Within PET-OMat-S+D3(BJ) (machine-learned potential), Li3Zr3PdPt2Ga3 (space group Imm2) is found to have an E$_f$ of -0.83 eV per atom.
SnCu$_2$Mg$_3$ (space group P4/mmm, tetragonal) was studied in GGA-PBEsol, where its E$_f$ equals -0.09 eV per atom.
Within rSCAN, Ti2AlN (space group R3m) is found to have an E$_f$ of -1.30 eV per atom.
Within r2SCAN+SOC, GaPtW$_6$ (space group Pm$\bar{3}$, cubic) is found to have an E$_f$ of 0.03 eV per atom.